compound  space group  case  method  volume per atom [Å³ per atom]
Ge₃Si₃C₂  #160  -  LDA  15.2
ScInS₂  #194  -4.5% biaxial strain in the (0001) plane  N12  20.0